Computed values

Crystal  Space group  Case  Theory  Remark  Result
rhombohedral molybdenum disulphide  -  Gd replacing Mo  HSE06  not checked against measurements  highest stable charge 0.00 e
initially clean GaAs(110) with 8.9 adsorbed HBr molecules per nm²  -  reaction HBr(g) → HBr(surface, split or whole), 1.35 nm² cell  rev-vdW-DF2//r2SCAN+rVV10  r2SCAN+rVV10 missed its lab check on metals; a rebuilt layer, which a real surface needn't reach  mean reaction energy (from zero up to this coverage) -0.94 eV; mean reaction energy (from 6.7 per nm² up to this coverage) -0.71 eV
w-aluminum nitride  -  Be-vacancy pair (Be$_\text{Al}$–V$_\text{N}$), net spin 1 μB at charge +1 and 0 μB at charge 0  DD-r2SCAN  such values missed their lab check  relaxation energy (charge +1, from the geometry of charge 0) 1.15 eV; Huang Rhys factor (charge +1, from the geometry of charge 0) 29; effective phonon energy (charge +1, along the +1/0 configuration coordinate) 35 meV; relaxation energy (charge 0, from the geometry of charge +1) 1.24 eV; Huang Rhys factor (charge 0, from the geometry of charge +1) 26; effective phonon energy (charge 0, along the +1/0 configuration coordinate) 43 meV
cubic SrTiO$_{3}$ (Pm-3m) with a 6.25% Ce fraction on the Sr sublattice (1.0×10²¹ cm⁻³)  -  periodic array of neutral dopants, at the undoped r2SCAN lattice, no spin-orbit coupling  LAK on r2SCAN geometries  not checked against measurements; forms that distort the whole host were lower  calculated mean energy of the majority-spin Ce f level in the gap (above the valence band edge) 1.81 eV; calculated bottom of the majority-spin Ce f level in the gap (above the valence band edge) 1.80 eV; calculated top of the majority-spin Ce f level in the gap (above the valence band edge) 1.81 eV; filling of the majority-spin Ce f level in the gap 100 %; share on Ce of the majority-spin Ce f level in the gap 96 %
interstitial hydrogen in amorphous indium gallium zinc oxide (In:Ga:Zn = 2:1:2)  -  mean over sites  HSE06 (relaxed in HSE06) + transition-state theory with r2SCAN prefactors  a learned potential made the glass; not checked against measurements; in r2SCAN it would probably ionise first at some sites  log10 of the lowest-barrier hop's rate per second (charge -1, H moves among the metals, at 100 °C) 2.3; log10 of the lowest-barrier hop's rate per second (charge -1, H moves among the metals, at 250 °C) 5.4
amorphous In-Ga-Zn-O (In:Ga:Zn = 1:2:1)  -  12 O atoms (those within 4 Å of the defect) at interstitial H (charge -1; as H on metal; nearest metals Ga at 1.6 Å, Ga at 1.8 Å, Ga at 2.8 Å, In at 3.0 Å and Ga at 3.2 Å)  r2SCAN  not checked against measurements; a learned potential made the glass; usually not the lowest form at this charge; without the cell's charged background, about 0.2 eV higher per unit of positive charge  mean initial-state O 1s binding-energy shift (relative to the same atoms without the defect) -0.18 eV
(110) face of germanium capped with hydrogen atoms  -  neutral Pb atom on Ge's site, 1.36 nm² cell  r2SCAN+rVV10  -  mean length of the Pb atom's bonds to the host (in the top atomic layer) 2.66 Å; mean length of the Pb atom's bonds to the host (in the second atomic layer) 2.66 Å; mean length of the Pb atom's bonds to the host (in the third atomic layer) 2.63 Å; mean length of the Pb atom's bonds to the host (in the fourth atomic layer) 2.63 Å; mean length of the Pb atom's bonds to the host (in the sixth atomic layer) 2.63 Å
bromine-terminated silicon (100) in the 2×1 reconstruction (one Br at each end of every dimer)  -  one impact of a neutral 50 eV Ar atom, incident at 75° from the normal, on a line that passes 1.18 Å from Br 2.1 Å above the top and 0.66 Å from Br 2.1 Å above the top, slab at 0 K, depths below the host's highest atom, negative above it  r2SCAN molecular dynamics  one trajectory, not a mean  gain in potential energy (at 164.8 fs) 2.83 eV; gain in potential energy (at 205.3 fs) 1.99 eV
alpha-WB  I41/amd  -  r2SCAN  not checked against measurements  Fermi surface area summed over both spins 29.2 Å⁻²; mean Fermi velocity 7.46 ×10⁵ m/s; density of states at the Fermi level 0.277 states/(eV atom)
monoclinic hafnia  No. 14  W-Zr pair (W$_\text{Hf}$–Zr$_\text{Hf}$), charge 0, spin 1, about C1 symmetry, nucleus: Zr with 7 O at 2.04 to 2.27 Å, part of the defect, 3.91 Å from the atom with the most spin  HSE06  hardly checked against measurements for such a metal; the isotropic part is numerically unsure by about 3 MHz; the isotropic part lacks core polarization  isotropic ⁹¹Zr hyperfine coupling a 0.75 MHz
amorphous In-Zn oxide (In:Zn = 5:1)  -  In atom (bonded to 5 O; 3.48 Å from the defect) at an O vacancy holding two H (charge 0; as two H on metals; the missing O was bonded to 2 In and 1 Zn; nearest metals Zn at 1.9 Å, In at 2.2 Å, In at 2.4 Å, Zn at 3.2 Å and In at 3.4 Å)  r2SCAN  not checked against measurements; a learned potential made the glass; the structure isn't a minimum in HSE06; with the core hole its sign may differ  initial-state In 1s binding-energy shift (relative to its element's mean in the defect-free film) 0.23 eV; initial-state In 1s binding-energy shift (relative to the same atom without the defect) -0.18 eV
InAlP$_{2}$ (P-4m2) with a substitutional Be concentration of 3.4×10²⁰/cm³ (3.12% of In lattice sites)  -  ordered alloy, periodic array of neutral dopants, at the undoped r2SCAN lattice, no spin-orbit coupling  LAK on r2SCAN geometries  not checked against measurements  number of free holes per dopant 1